BiSrO3 (R-3c, rhombohedral) | DFT (r2SCAN) | theoretical electronic band gap: 0.0 eV
Ru6V5Nb (Cmmm, orthorhombic) | DFT (r2SCAN) | theoretical electronic band gap: 0.0 eV
Sn2Pb3SrSe6 (C2/m, monoclinic) | r2SCAN+rVV10 | theoretical electronic band gap: 0.6 eV
C14H28Cu2O20 (P-1, triclinic) | hybrid DFT (HSE06) | theoretical electronic band gap: 3.3 eV
C7H5F2NO2 (P212121, orthorhombic) | hybrid DFT (HSE06) | theoretical electronic band gap: 4.9 eV
Cs3TlCl6 (P21/c) | hybrid DFT (HSE06) | theoretical electronic band gap: 3.9 eV
AlGa5Ti4 (P4/m, tetragonal) | DFT (r2SCAN) | theoretical electronic band gap: 0.0 eV
BiGa4As3 (Amm2, orthorhombic) | hybrid DFT (HSE06) | theoretical electronic band gap: 0.0 eV
Cd2PbCs3F9 (P-3m1, trigonal) | DFT (r2SCAN) | theoretical electronic band gap: 3.9 eV
AuPd2ZnO6 (Cmmm, orthorhombic) | hybrid DFT (HSE06) | theoretical electronic band gap: 0.0 eV
NaSbTeS (R3m, rhombohedral) | r2SCAN+rVV10 | theoretical electronic band gap: 1.4 eV
Rb3GeS3 (C2/m, monoclinic) | hybrid DFT (HSE06) | theoretical electronic band gap: 3.4 eV
Nb5Se8 (C2/m, monoclinic) | hybrid DFT (HSE06) | theoretical electronic band gap: 0.0 eV
NbSeSBr2 (P-1, triclinic) | hybrid DFT (HSE06) | theoretical electronic band gap: 2.3 eV
Sn5P6O24 (R-3, rhombohedral) | hybrid DFT (HSE06) | theoretical electronic band gap: 5.3 eV
PdGe3Te4 (Imm2, orthorhombic) | hybrid DFT (HSE06) | theoretical electronic band gap: 0.0 eV
TiCrLaBaO6 (Pmma, orthorhombic) | hybrid DFT (HSE06) | theoretical electronic band gap: 2.5 eV
CoCsIO6 (P312, trigonal) | hybrid DFT (HSE06) | theoretical electronic band gap: 3.1 eV
AlCuCOCl4 (P-1, triclinic) | r2SCAN+rVV10 | theoretical electronic band gap: 4.0 eV
Fe2Mn3O8 (C2/m, monoclinic) | r2SCAN+U | theoretical electronic band gap: 0.5 eV
Cs2RbGaBi2 (Ibam) | r2SCAN+rVV10 | theoretical electronic band gap: 0.4 eV
Na2KP (Pmmn, orthorhombic) | r2SCAN+rVV10 | theoretical electronic band gap: 0.7 eV
heterogenite (cobalt oxide hydroxide) (R-3m, rhombohedral) | hybrid DFT (HSE06) | theoretical electronic band gap: 4.0 eV
La3CeO4Cl4 (Pmm2) | hybrid DFT (HSE06) | theoretical electronic band gap: 3.5 eV
MgSiTeO6 (P-31c, trigonal) | DFT (r2SCAN) | theoretical electronic band gap: 4.0 eV
BiRbCs2Cl6 (P21/c, monoclinic) | hybrid DFT (HSE06) | theoretical electronic band gap: 5.0 eV
C14H14BrN (P-1, triclinic) | hybrid DFT (HSE06) | theoretical electronic band gap: 4.4 eV
NaH2AsO4·H2O (P21/m) | hybrid DFT (HSE06) | theoretical electronic band gap: 6.1 eV
NaC2O2 (P21/c, monoclinic) | hybrid DFT (HSE06) | theoretical electronic band gap: 4.1 eV
GaZn3YBaO7 (P63mc, hexagonal) | hybrid DFT (HSE06) | theoretical electronic band gap: 4.0 eV
Sr3Na6P4S16 (R3m, rhombohedral) | DFT (r2SCAN) | theoretical electronic band gap: 2.8 eV
IrPuSrO6 (P-31c, trigonal) | hybrid DFT (HSE06) | theoretical electronic band gap: 1.3 eV